First-principles data

We ran r2SCAN+rVV10 on vacant O site near the junction of Si$_{4}$O$_{5}$N$_{2}$ with the (001) surface of Si (0.3 Å into the amorphous Si4O5N2 from interface 1, total charge 0, reaction: Si-Si + NH3 → Si-NH2 + H-Si) (remark: one path at one site in one model; an end point may not be fully relaxed; more than one step, with one saddle converged; not checked against measurements) and found that its TS energy referenced to the separated reactants, neutral site and gas-phase NH$_{3}$ is 1.58 eV.
We ran r2SCAN+rVV10 on near-interface regular In–O bond, a-Al$_{2}$O$_{3}$ on a-InGaZnO$_{4}$ (2.0 Å into the amorphous InGaZnO4 from interface 1, total charge 0, reaction: In-O + NH3 → In-NH2 + H-O) (remark: one path at one site in one model; the bonds that change differ from those named; an end point may not be fully relaxed; more than one step, with one saddle converged; not checked against measurements) and found that its TS energy referenced to the separated reactants, neutral site and gas-phase NH$_{3}$ is 0.67 eV.
When near-interface regular Ga–O bond, a-HfO$_{2}$ on a-InGa$_{3}$Zn$_{2}$O$_{8}$ (2.2 Å into the amorphous InGa3Zn2O8 from interface 1, total charge 0, reaction: Ga-O + NH3 → Ga-NH2 + H-O) is calculated with HISS (remark: one path at one site in one model; an end point may not be fully relaxed; more than one step, with one saddle converged; not checked against measurements), the TS energy referenced to the separated reactants, neutral site and gas-phase NH$_{3}$ is 1.54 eV.